Within HISS, a (11-20)-oriented IrNi2Sb6 surface (P-31m) (thickness t = 13.3 Å) (remark: doubtful: it includes the strain energy of another functional's geometry) is found to have a surface energy of 1.19 J/m2.
The (10-10) surface of BaRhPt2Ga4 (R-3m) (4.9 Å film) was studied in MACE-MPA-0 (machine-learned potential), where its surface energy equals 0.91 J/m2.